First-principles data

Formula & Space group & Case & Method & Remark & Result \\
\hline
the reaction SiI3CH3* → CH3* + SiI3* on Si-terminated PtSi(011) (axes b < a < c) & - & - & harmonic transition-state theory on r2SCAN+rVV10//rev-vdW-DF2 & the same calculation in rev-vdW-DF2 missed its lab check on barriers; only an estimate, as no saddle converged; further bonds break past the saddle & log10 of the forward rate constant in s⁻¹ (200 °C) -3.2; log10 of the forward rate constant in s⁻¹ (300 °C) -0.3; log10 of the forward rate constant in s⁻¹ (400 °C) 1.7; log10 of the reaction probability per collision from the gas (300 °C) -11.5 \\
TiBr4 adsorbed on Ru(0001) precovered with 1 ML H in fcc hollows & - & molecular adsorption, coverage 0.99 nm⁻² & rev-vdW-DF2 & not checked against measurements & adsorption energy (negative if bound) -0.48 eV \\
decomposition of adsorbed SiI3N(C(CH3)(NCH3))(CH3) to adsorbed SiI2N(C(CH3)(NCH3))(CH3) and adsorbed I over the Co/Si-terminated (100) surface of CoSi & - & - & harmonic transition-state theory on RPBE//rev-vdW-DF2 & the saddle is mainly another motion than the bond's breaking & log10 of the backward rate constant in s⁻¹ (300 °C, per site at unit coverages) -3.5; log10 of the reaction probability per collision from the gas (300 °C) -12.7 \\
the gas-phase dissociative electron attachment e⁻ + ZrFCl3 → ZrCl3⁻ + F & - & - & CCSD(T)//ωB97X-D3(BJ) & not checked against measurements; a ground state's spin is unsure & thermochemical threshold energy at 0 K 5.07 eV \\
gas-phase ZrH2F fragmenting into ZrH2 and atomic fluorine & - & - & CCSD(T)//ωB97X-D3(BJ) & not checked against measurements & bond dissociation energy at 0 K 7.01 eV \\
hydroxylated monoclinic HfO2(-111) surface with terminal and bridging OH densities of 2.3 and 2.3 nm⁻², respectively & - & reaction OH* + MeSO3H → O3SMe* + H2O (surface group's replacement), A = 1.31 nm² per surface cell & HSE06-D3(BJ)//r2SCAN+rVV10 & not checked against measurements; a more strongly bound state lies off this path & adsorption energy before reaction (negative if bound) -0.99 eV \\
interfacial Bi in the Cu(111)/N-TaN(0001) coincidence interface (N-terminated TaN, WC structure type) & - & area per solute 0.66 nm², supercell with 4:3 surface cells, rotation angle 30°, in-plane strains in TaN of -0.6% and -0.6% & GGA-PBEsol & not checked against measurements; an idealized interface, with no sites tried inside the TaN & segregation energy from a substitutional site in bulk Cu (negative if bound) (most stable site) 0.11 eV \\
gaseous FeF2 & - & name: iron difluoride & binary-encounter-Bethe (BEB) theory on Hartree-Fock orbitals with an ωB97M-V threshold & not checked against measurements; Hartree-Fock's electronic state may differ from DFT's & electron-impact ionization rate coefficient (Maxwellian electrons, kT = 2 eV) 1.7e-17 m³/s; electron-impact ionization rate coefficient (Maxwellian electrons, kT = 3 eV) 2.5e-16 m³/s; electron-impact ionization rate coefficient (Maxwellian electrons, kT = 5 eV) 2.7e-15 m³/s; electron-impact ionization rate coefficient (Maxwellian electrons, kT = 10 eV) 2.1e-14 m³/s \\
Mo(NtBu)2(NMe2)2 adsorbed on 4H-SiC(0001), with one OH on each top Si atom & - & molecular adsorption, coverage 0.56 nm⁻² & r2SCAN+rVV10 & an idealized termination & net Bader charge on the adsorbate 0.09 e; vacuum level shift on adsorption -0.51 eV \\
a-Si3N4 surface bearing 4.3 NH2 groups and 4.3 NH groups per nm² & - & reaction Mo(C6H6)2 → Mo(C6H6)* + C6H6 at a full inhibitor layer of acetic acid (bound by AcOH + NH2* → C2H3O2* + NH3; 4.3 per nm²), less one molecule per cell,, 1.16 nm² slab cell, gas phase at 10 Pa & transition-state theory on HSE06-D3(BJ)//r2SCAN+rVV10 & not checked against measurements; a structure isn't fully relaxed; its edge-sharing tetrahedra may be unusually reactive; one patch of a glass that a learned potential made; the slab has a lower form; with estimated vibrations & log10 of the net rate per site in s⁻¹, ignoring competing reactions (150 °C) -10.8; log10 of the net rate per site in s⁻¹, ignoring competing reactions (250 °C) -8.1; log10 of the net rate per site in s⁻¹, ignoring competing reactions (350 °C) -6.4 \\
Si(110) with adsorbed H covering the rest of the surface & - & loss peak (mostly the Si-H stretch of SiH bonded to three Si) in the infrared difference spectrum (after less before, reacting groups only, field normal to the surface, 20 cm-1 line width) of the step SiH2Cl2(g) → SiH2Cl* + Cl* (at two bonded surface atoms (bare Si and bare Si)), in-plane cell area of 1.3 nm² & r2SCAN+rVV10 & the product may have lower forms & harmonic wavenumber 2150 cm-1 \\
Ir & Fm-3m & Ir-site Co impurity at the 60° dislocation (b = 1/2⟨110⟩), dislocation with b = 1/2⟨110⟩ lying along ⟨110⟩ in the (111) slip plane, defect–image distance 8.1 Å along the line & r2SCAN on PBEsol geometries & this method missed its lab check in other metals; relaxed with another moment than this method's & binding energy to the dislocation (positive if they attract) 0.37 eV \\
the gas-phase reaction GaMe2(NHtBu) → GaMe2(NH2) + Me2C=CH2 & - & - & r2SCAN-D4//PBE0-D3(BJ) & not checked against measurements & activation enthalpy at 298 K (one step) 278.3 kJ/mol \\
aqueous V-O scission with the HF/H3O⁺ pair as the etchant (VO(OH)2-OVO(OH)2 cluster for V2O5) & - & via initial addition of the incoming ligand to the metal, 1 M etchant as a preformed complex, 3 added explicit waters & ωB97M-V/SMD//B3LYP-D4 & this method missed its lab check; the metal has fewer neighbors than in many solids, so may react far more easily than its film; the metal may hold too few waters; ωB97M-V's barriers on metals are below measured ones; forms with a further bridge, which can be much lower, were left out & gas-phase electronic part of the Gibbs energy barrier at 25 °C -66.8 kJ/mol; continuum solvation part of the Gibbs energy barrier at 25 °C 33.9 kJ/mol; zero-point part of the Gibbs energy barrier at 25 °C 18.0 kJ/mol; thermal enthalpy part of the Gibbs energy barrier at 25 °C -1.4 kJ/mol; entropic (-TΔS) part of the Gibbs energy barrier at 25 °C 61.1 kJ/mol \\
scission of surface-bound SiFCH3 into surface-bound CH3 and SiF on the Ni/Si termination of NiSi(111) & - & - & r2SCAN+rVV10//rev-vdW-DF2 & the same calculation in rev-vdW-DF2 missed its lab check & activation barrier from the adsorbed reactant 0.82 eV \\
a-InGaZnO4 at a low density of 4.75 g/cm³ & - & O atom (bonded to 2 In and 1 Ga at 1.84 to 2.16 Å), melt-quench model no. 8, without defects & LAK on r2SCAN geometries & such values missed their lab check; a learned potential made the glass & quadrupole coupling C_Q of ¹⁷O 3.43 MHz \\
Mg-doped rutile TiO2 with 1 Mg replacing Ti and 1 O vacancy per 8 formula units & - & most stable structure found, monoclinic Cm, (110) film epitaxially constrained to IrO2, axes referred to ideal rutile with a ≤ b & PBEsol on r2SCAN+rVV10 geometries & this method missed its lab check; for one orientation of the dopants & optical permittivity along a 6.26; optical permittivity along b 6.26; optical permittivity along c 6.60 \\
polar orthorhombic (Pca21) HfO2 with Lu on 18.8% of the cation sites and compensating vacancies on 4.69% of the O sites & - & stress-free, Hf26Lu6O61 SQS supercell, one configuration & GGA-PBEsol & not checked against measurements; the polar phase is strongly distorted; a more distorted form of the stress-free polar phase is lower & mean optical permittivity 4.93 \\
dissociative electron ionisation of an isolated TiOCl2 molecule into TiOCl⁺, atomic chlorine and 2 outgoing electrons & - & - & ωB97M-V//ωB97X-D3(BJ) & not checked against measurements & thermochemical threshold energy at 0 K 12.58 eV \\
gaseous CHF3 & - & 10 Pa in 100 Pa of N2 & unimolecular rate theory on CCSD(T)//PBE0-D3(BJ) & the same calculation in ωB97M-V missed its lab check on main-group rates & log10 of the total one-step unimolecular decomposition rate in s⁻¹ (100 °C) -29.4; log10 of the total one-step unimolecular decomposition rate in s⁻¹ (200 °C) -20.4; log10 of the total one-step unimolecular decomposition rate in s⁻¹ (300 °C) -14.7; log10 of the total one-step unimolecular decomposition rate in s⁻¹ (400 °C) -10.6 \\
gaseous SiH2Me2⁺ & - & doublet, cation of: dimethylsilane & ωB97X-D3(BJ) & - & H-Si-H angle 116 degrees \\
gas-phase dissociative electron attachment e⁻ + AsH2(NHMe) → AsH(NHMe)⁻ + H & - & - & CCSD(T)//ωB97X-D3(BJ) & not checked against measurements & thermochemical threshold energy at 0 K 2.01 eV \\
WN & Pm-3m & bound F–vacancy pair, with the vacancy on the W site,, F adjacent to 3 W, with N of the host shifted off the regular lattice sites & r2SCAN+rVV10 on rescaled r2SCAN geometries & not checked against measurements; the lowest interstitial has a host atom off its site, which may take a high barrier to reach; in the undisturbed crystal it would dissolve less, bind to vacancies much more strongly and perhaps move faster & binding energy of interstitial F to the vacancy (positive if they attract, without zero-point energy) 3.36 eV; binding energy of interstitial F to the vacancy (positive if they attract, with zero-point energy from r2SCAN) 3.36 eV \\
formation of NiH(tmeda)Cl and SiHCl3 from Ni(tmeda)Cl2 and SiH2Cl2 by gas-phase ligand exchange & - & tmeda: tetramethylethylenediamine & PW6B95-D3(BJ)//ωB97X-D3(BJ) & not checked against measurements; a ground state's spin is unsure & reaction enthalpy at 298 K 77.9 kJ/mol \\
Ca-doped wurtzite Zn0.67Mg0.33O with Ca on 8.33% of cation sites & - & no applied stress, one SQS realization with cell contents Zn28Mg16Ca4O48, uniformly poled (one domain) & GGA-PBEsol & not checked against measurements & piezoelectric constant e33 1.55 C/m²; piezoelectric constant e31 -0.62 C/m²; piezoelectric constant e15 -0.45 C/m²; piezoelectric constant e31,f of a clamped film -1.59 C/m² \\
an adlayer of atomic I on Si-terminated tetragonal WSi2(112) & - & 1.24 nm² cell & RPBE//rev-vdW-DF2 & not checked against measurements & mean formation energy per adsorbate (0.8 per nm², against I2(g)) -1.35 eV; mean formation energy per adsorbate (1.6 per nm², against I2(g)) -1.33 eV; mean formation energy per adsorbate (3.2 per nm², against I2(g)) -1.28 eV; mean formation energy per adsorbate (4.8 per nm², against I2(g)) -1.20 eV \\
amorphous SiO2 with 4.1 OH per nm² & - & reaction [C2F3O2]* + Ru(EtCp)2 → EtCp* + [C2F3O2]Ru(EtCp) (Ru(EtCp)2 = bis(ethylcyclopentadienyl)ruthenium) at a full inhibitor layer of CF3COOH (bound by CF3COOH + OH* → C2O2F3* + H2O; 3.4 per nm²), less one molecule per cell,, 1.45 nm² cell, gas at 10 Pa & transition-state theory on ωB97M-V//r2SCAN+rVV10 & not checked against measurements; a higher saddle may lie on the way; from a constrained structure, not a true saddle; one patch of a glass that a learned potential made; the by-product is still bonded; the separated products may be too high; the slab has a lower form; with estimated vibrations & log10 of the net rate per site in s⁻¹, ignoring competing reactions (150 °C) -30.4; log10 of the net rate per site in s⁻¹, ignoring competing reactions (250 °C) -24.0; log10 of the net rate per site in s⁻¹, ignoring competing reactions (350 °C) -19.7 \\
reaction WOCl4(g) → W(s) + 2 Cl2(g) + 1/2 O2(g) & - & - & RPBE//rev-vdW-DF2 & this method missed its lab check, putting depositions too far uphill & electronic reaction energy 7.20 eV; reaction free energy with each gas at 1 bar (200 °C) 6.21 eV; reaction free energy with each gas at 1 bar (300 °C) 6.02 eV; reaction free energy with each gas at 1 bar (400 °C) 5.83 eV \\
a-InGaZnO (In:Ga:Zn = 2:2:1) & - & Zn atom (bonded to 4 O; 2.95 Å from the defect) at interstitial H (charge -1; as H on metal; nearest metals In at 1.9 Å, In at 2.0 Å, In at 2.2 Å, Zn at 2.9 Å and Ga at 3.2 Å) & r²SCAN & such values missed their lab check; a learned potential made the glass; usually not the lowest form at this charge & quadrupole coupling C_Q of ⁶⁷Zn -14.4 MHz; field-gradient asymmetry η 0.55 \\
SiMe3(NHSiMe3) adsorbed on a free monolayer of MoS2, with one top S in 16 missing & - & coverage 0.72 per nm², intact & r2SCAN+rVV10 & not checked against measurements & adsorption energy (negative if bound) -0.63 eV \\
amorphous Ga-Zn oxide (Ga:Zn = 1:5) & - & O atom (bonded to 4 Zn; 3.13 Å from the defect) at an O vacancy holding two H (charge 0; as two H on metals; the missing O was bonded to 4 Zn; nearest metals Zn at 1.7 Å, Zn at 1.8 Å, Zn at 2.8 Å, Zn at 2.9 Å and Zn at 3.7 Å) & LAK on r2SCAN geometries & such values missed their lab check; a learned potential made the glass & quadrupole coupling C_Q of ¹⁷O 1.74 MHz \\
aqueous conversion of [HfF(OH)2(H2O)4]⁺ (pentagonal bipyramidal, singlet) to [HfF(OH)2(H2O)3]⁺ (octahedral, singlet) & - & liquid water as the balancing species & ωB97M-V/SMD//B3LYP-D4 with no outer waters & not checked against measurements & standard Gibbs energy change at 25 °C -11.1 kJ/mol \\